* hexagonal HfTe2 (space group #186): r2SCAN+rVV10 volume 31.4 A^3/atom
* orthorhombic Rb2SrTlSb2 (space group #26): r2SCAN+rVV10 volume 36.7 A^3/atom
* LaMgIn (space group P-62m): r2SCAN volume 28.7 A^3/atom
* LaLuCu2O2S2 (space group P4mm): r2SCAN volume 15.7 A^3/atom
* hexagonal CaPt3AuB (space group #191): r2SCAN volume 16.6 A^3/atom
* triclinic HgInF6 (space group #2): r2SCAN volume 14.9 A^3/atom
* Mn3Pt12Sb (space group P4/mmm): r2SCAN volume 15.4 A^3/atom
* trigonal Nb2VTe2Se4 (space group #156): r2SCAN+rVV10 volume 24.3 A^3/atom
* orthorhombic SrPdO2 (space group #67): r2SCAN volume 14.2 A^3/atom
* CsKMgBr4 (space group P21/m): r2SCAN+rVV10 volume 35.8 A^3/atom
* cubic Fr2NaSbCl6 (space group #225): r2SCAN+rVV10 volume 30.9 A^3/atom
* tetragonal SrMgPd2Zn (space group #119): r2SCAN volume 20.8 A^3/atom
* Ba3Ru4Ga4 (space group I-43m): r2SCAN volume 22.6 A^3/atom
* orthorhombic ScCuGa (space group #62): r2SCAN volume 16.4 A^3/atom
* tetragonal Ba2PaSe2S2 (space group #139): r2SCAN+rVV10 volume 31.9 A^3/atom
* trigonal NaTlNpF6 (space group #163): r2SCAN volume 20.0 A^3/atom